| Formula | Space group | Functional | Result | observed |
|---|---|---|---|---|
| cerium scandium osmium silicide (CeScOs₂Si₄) | Immm | DFT-PBE | ρ 8.06 g/cm^3; E_coh per atom 6.10 eV/atom; density of states at the Fermi energy 0.77 per eV per atom | - |
| cesium gold sulfide (CsAu₃S₂) | P3̄m1 | DFT-r2SCAN | ρ 7.26 g/cm^3; formation energy ΔE_cp relative to the most competing phases -35 meV/atom; E_coh per atom 3.38 eV/atom | - |
| double perovskite barium erbium niobate | - | DFT-r2SCAN | ρ 7.02 g/cm^3 | - |
| intermetallic Sm₂Rh₄InPb | P4/mmm | DFT-PBE | ρ 11.07 g/cm^3; formation energy ΔE_cp relative to the most competing phases 34 meV/atom; density of states at the Fermi energy 0.37 per eV per atom | - |
| Mn2PN3 | P31 | r2SCAN+rVV10 | ρ 4.71 g/cm^3; formation energy ΔE_cp relative to the most competing phases 19 meV/atom; E_coh per atom 4.85 eV/atom | - |
| cesium strontium chloride (CsSrCl₃) | Pnma | DFT-PBE | ρ 2.97 g/cm^3; E_coh per atom 3.68 eV/atom | - |
| intermetallic NiBi₂ | C2/m | r2SCAN+rVV10 | ρ 11.22 g/cm^3; formation energy ΔE_cp relative to the most competing phases 2 meV/atom; E_coh per atom 3.33 eV/atom; density of states at the Fermi energy 0.46 per eV per atom | - |
| iron beryllium silicide (FeBeSi) | Fdd2 | DFT-r2SCAN | ρ 5.38 g/cm^3; formation energy ΔE_cp relative to the most competing phases -12 meV/atom; E_coh per atom 4.65 eV/atom | FeBeSi (Γ): density = 5.13 g/cm³ |
| rubidium palladium sulfide (Rb₂PdS₆) | C2/m | r2SCAN+rVV10 | ρ 3.44 g/cm^3; formation energy ΔE_cp relative to the most competing phases 42 meV/atom; E_coh per atom 3.37 eV/atom | - |
| silver bromide (AgBr) | P3̄m1 | DFT-HSE06 | ρ 5.21 g/cm^3; formation energy ΔE_cp relative to the most competing phases 96 meV/atom | AgBr (face centered cubic, Fm-3m): density = 6.47 g/cm³ |
| bismuth copper chromium oxide (BiCuCr₂O₆) | Imm2 | DFT-r2SCAN | ρ 7.50 g/cm^3; formation energy ΔE_cp relative to the most competing phases 64 meV/atom; E_coh per atom 4.72 eV/atom; density of states at the Fermi energy 0.28 per eV per atom | - |
| lithium manganese antimonide (LiMnSb) | P4/nmm | r2SCAN+rVV10 | ρ 4.94 g/cm^3; formation energy ΔE_cp relative to the most competing phases -63 meV/atom; E_coh per atom 3.12 eV/atom | - |